Simulation summary

Crystal, Symmetry, System, Theory, Remark, ¹⁷O hyperfine coupling (Axx + Ayy + Azz)/3 [MHz], Anisotropic ¹⁷O hyperfine coupling constant b (A∥ = a + 2b) [MHz], Nuclear quadrupole coupling constant of ¹⁷O [MHz], Spin density integrated over the atom's Voronoi cell [electrons]
polar orthorhombic HfO2, "Pca21, no. 29", "La–Zr defect pair (La_Hf–Zr_Hf), charge 0, spin 1/2, about C1 symmetry, nucleus: O with 1 O at 2.08 Å, 2 Hf at 2.09 to 2.10 Å and 1 La at 2.32 Å, with the most spin", PBEsol on HSE06 geometries, "a lower, rearranged state exists; the electron may be partly the host's own", -36.4, -69.5, -6.64, 0.433